{"compound": "amorphous HfO2 surface with an OH density of 6.7 nm⁻²", "system": "HfCl4 adsorbed on a full inhibitor layer of p-toluidine (bound by toluidine + OH* → C7H8N* + H2O; 4.2 per nm²), slab cell with a surface area of 1.19 nm²", "method": "transition-state theory on optB88-vdW//r2SCAN+rVV10", "remark": "not checked against measurements; one patch of a glass that a learned potential made; with estimated vibrations", "log10 k_des (k_des in s⁻¹) for desorption of the intact molecule at 150 °C": 11.5, "log10 k_des (k_des in s⁻¹) for desorption of the intact molecule at 250 °C": 12.4, "log10 k_des (k_des in s⁻¹) for desorption of the intact molecule at 350 °C": 13.1}
{"compound": "amorphous SiO2 surface with an OH density of 4.1 nm⁻²", "system": "reaction O-[C3H9Si]* + Ru(EtCp)(dmpd) → O-Ru(EtCp)* + [C3H9Si]dmpd (Ru(EtCp)(dmpd) = (2,4-dimethylpentadienyl)(ethylcyclopentadienyl)ruthenium) at a full inhibitor layer of (dimethylamino)trimethylsilane (bound by SiMe3(NMe2) + H* → SiC3H9* + C2H7N; 2.8 per nm²), less one molecule per cell,, at a gas pressure of 10 Pa, in a 1.45 nm² simulation cell", "method": "transition-state theory on ωB97M-V//r2SCAN+rVV10", "remark": "not checked against measurements; a higher saddle may lie on the way; from a constrained structure, not a true saddle; one patch of a glass that a learned potential made; the slab has a lower form; with estimated vibrations", "log10 of the rate constant from the adsorbed state in s⁻¹ at 250 °C": -14.0}